CuSO4 in P21/m, two-dimensional crystal, 3 layers
functional: HISS
remark: not the ground state
hole mass (harmonic mean over directions): 2.210 m_e
largest spin moment on one atom: 0.791 μB

Rb2BaCd2SeS3 in Cm
functional: AK13
remark: doubtful
hole mass (harmonic mean over directions): 1.861 m_e

Fr2HCl in R-3m
functional: GAM
remark: doubtful
hole mass (harmonic mean over directions): 3.506 m_e

Li2AgAsSeS3 in Cm
functional: PBEsol
hole mass (harmonic mean over directions): 1.345 m_e
shear modulus (Hill average): 12.49 GPa
Young's modulus (Hill average): 33.90 GPa
highest zone-centre vibration of the computed cell: 416.6 cm⁻¹
energy of mixing from Li2AgAsS4 and Li2AgAsSe4 in the I-42m structure: 0.961 meV/atom
Poisson's ratio (Hill average): 0.357

rocksaline MgWN2
functional: PBEsol
hole mass (harmonic mean over directions): 0.366 m_e

AgAuAl2O4 in P-6m2
functional: PBEsol
hole mass (harmonic mean over directions): 0.434 m_e
shear modulus (Hill average): 69.39 GPa
Young's modulus (Hill average): 184.7 GPa
elastic constant C11: 310.1 GPa
elastic constant C12: 93.09 GPa

MgYCuP2 in P3m1
functional: rMS-RPBEl
hole mass (harmonic mean over directions): 0.286 m_e

AgPbI3 in Cmc21, two-dimensional crystal, 1 layer
functional: LDA
hole mass (harmonic mean over directions): 1.436 m_e

AuAlS2 in P2/c
functional: r²SCAN
hole mass (harmonic mean over directions): 0.379 m_e

Cu2C2N2TeS in Pm
functional: HSE06
hole mass (harmonic mean over directions): 0.483 m_e

At2Br5Cl in Cm
functional: HSE06+D3(BJ)
remark: doubtful: it relaxed to a cell whose proportions differ from the given one's by over 8%
hole mass (harmonic mean over directions): 1.237 m_e
highest zone-centre vibration of the computed cell: 302.4 cm⁻¹
energy of mixing from AtCl3 and AtBr3 in the Cmc21 structure: -2.260 meV/atom

B8As3P5 in Cm
functional: MS1
hole mass (harmonic mean over directions): 0.353 m_e
energy of mixing from BP and BAs in the P63mc structure: 9.913 meV/atom

BaSrZr2O6 in Imm2
functional: r²SCAN+rVV10
remark: doubtful
hole mass (harmonic mean over directions): 2.426 m_e

BeZn2Te2Se in Cm
functional: PBEsol
hole mass (harmonic mean over directions): 0.253 m_e
shear modulus (Hill average): 28.98 GPa
Young's modulus (Hill average): 74.37 GPa
highest zone-centre vibration of the computed cell: 475.6 cm⁻¹
energy of mixing from BeZn2Te3 and BeZn2Se3 in the P3m1 structure: 31.27 meV/atom
Poisson's ratio (Hill average): 0.283

CsScGeBr6 in P312
functional: r²SCAN
remark: doubtful
hole mass (harmonic mean over directions): 6.140 m_e

LaLu2AlO6 in Pmn21
functional: PBEsol
hole mass (harmonic mean over directions): 1.763 m_e

HMnCl3 in P-1
functional: r²SCAN+rVV10
remark: not the ground state; doubtful
hole mass (harmonic mean over directions): 1.477 m_e

Cd2SnGeP2As2 in C2
functional: HSE06
hole mass (harmonic mean over directions): 0.144 m_e
energy of mixing from CdSnPAs and CdGePAs in the I212121 structure: 3.408 meV/atom

GeC in P42/mnm
functional: r²SCAN+D3(BJ)
hole mass (harmonic mean over directions): 0.555 m_e

InRhF6 in C2/m
functional: rVV10
remark: doubtful
hole mass (harmonic mean over directions): 8.379 m_e

AlPSiS in P3m1
functional: PBEsol+D3(BJ)
hole mass (harmonic mean over directions): 0.606 m_e

CuI2Br in P21/m
functional: LDA
hole mass (harmonic mean over directions): 1.141 m_e
shear modulus (Hill average): 12.58 GPa
Young's modulus (Hill average): 32.87 GPa
Poisson's ratio (Hill average): 0.307
longitudinal speed of sound in a polycrystal: 2.778 km/s
transverse speed of sound in a polycrystal: 1.467 km/s

Bi6SeS5Te3 in Cm
functional: GAM
remark: doubtful
hole mass (harmonic mean over directions): 1.393 m_e

Na2PdH6 in Fm-3m
functional: r²SCAN
hole mass (harmonic mean over directions): 1.004 m_e